At the r²SCAN on r²SCAN+rVV10 geometries level, an F atom (bonded to C; one of 5 alike) of intact adsorbed hexafluoroacetylacetone (enol) on hexagonal La$_2$O$_3$ with a bare (0001) surface (0.83 nm⁻² coverage) (remark: a little less sure, as it converged slowly) shows a Bader charge of F (with the core hole, counting its charge) of 0.06 e and an adsorbate's gain of Bader electrons with the core hole (which overstates the charge transfer) of 0.12.
At the HISS level, the vacancy-H pair ($\mathrm{V_{As}}$–$\mathrm{H_{i}}$) in zinc-blende gallium(III) arsenide (space group F$\bar{4}$3m) (net magnetization 0 μB (q = +2), 1 μB (q = +1), metastable geometry for q = +1) (remark: one charge is never the lowest (negative U); such values missed their lab check) shows a relaxation energy (charge +2, from the geometry of charge +1) of 0.60 eV, a Huang Rhys factor (charge +2, from the geometry of charge +1) of 43, an effective phonon energy (charge +2, along the +2/+1 configuration coordinate) of 14 meV, a relaxation energy (charge +1, from the geometry of charge +2) of 0.42 eV, a Huang Rhys factor (charge +1, from the geometry of charge +2) of 30 and an effective phonon energy (charge +1, along the +2/+1 configuration coordinate) of 14 meV.
At the DFT-r2SCAN level, Mo impurity at the coincidence-matched Cu(111)/Ta(110) (bcc) heterointerface (most stable site, solute coverage 1 per 0.78 nm², surface-cell ratio 14:10, rotation angle 10.2°, Ta strain 3.1% and -2.7%) (remark: an idealized interface, with no sites tried inside the Ta) shows a shortest Mo-Ta distance from the solute of 2.53 Å, a shortest Mo-Cu distance from the solute of 2.56 Å, a Bader charge of the Mo solute of 0.12 e, a Hirshfeld magnetic moment of the Mo solute of 0.00 μB and a Voronoi volume of the Mo solute of 13.8 Å³.
According to PBEsol on HSE06 geometries, the Al-Al pair ($\mathrm{Al_{Zr}}$–$\mathrm{Al_{Zr}}$) in monoclinic zirconium dioxide (charge -1, spin 1/2, about C1 symmetry, nucleus: Zr with 7 O at 2.09 to 2.25 Å, 4.0 Å from the atom with the most spin) (remark: this charge is never the stable one; the isotropic part lacks core polarization) has an axial ⁹¹Zr hyperfine coupling b (A∥ = a + 2b) of -0.91 MHz.
At the TASK on r²SCAN geometries level, Zn-site-doped InGaZnO$_4$ (R3m, Si/(Si + Zn) = 4 at.%, N_Si = 4.9×10²⁰ cm⁻³) (crystal with separate Ga and Zn layers, neutral dopants in a periodic supercell, undoped r2SCAN lattice parameters, C$_s$ site symmetry, without SOC) (remark: the same calculation in HSE06 missed its lab check) shows a rise of the absorption edge (undoped host with as many electrons in rigid bands) of 1.058 eV, an optical effective mass (undoped host with as many electrons in rigid bands) of 0.424 m_e and a unscreened plasma energy (undoped host with as many electrons in rigid bands) of 1.79 eV.
At the DFT-HSE06 level, the Al-Be pair ($\mathrm{Al_{C}}$–$\mathrm{Be_{C}}$) in cubic diamond (carbon) (charge 0, spin 1/2, about Cs symmetry, nucleus: C with 3 C at 1.51 to 1.58 Å, 1 Be at 1.64 Å and 1 Al at 2.17 Å, 4.11 Å from the atom with the most spin) shows a principal ¹³C hyperfine value (smallest in size) of 4.99 MHz, a principal ¹³C hyperfine value (middle in size) of 5.28 MHz, a principal ¹³C hyperfine value (largest in size) of 17.5 MHz and a core-polarization part of the isotropic ¹³C hyperfine coupling of -4.63 MHz.
According to DD-PBE0 on HSE06 geometries, a Zn interstitial in diamond-cubic germanium (space group Fd$\bar{3}$m) (at the measured lattice, charge +1, spin 1/2, about Td symmetry, nucleus: Ge with 4 Ge at 2.45 Å, 7.36 Å from the atom with the most spin, mean of 4 alike) (remark: probably depends on the cell's size; the isotropic part lacks core polarization) has an isotropic ⁷³Ge hyperfine coupling a of -1.97 MHz and an axial ⁷³Ge hyperfine coupling b (A∥ = a + 2b) of -0.03 MHz.
At the DFT-r2SCAN level, N on O's site next to Si on Al's site in θ-Al2O3 (space group C2/m) (charge 0, at a 4-fold site of O, Cs symmetry) shows a bond length N-Si (at the defect) of 1.674 Å and a net spin moment of 0 μB.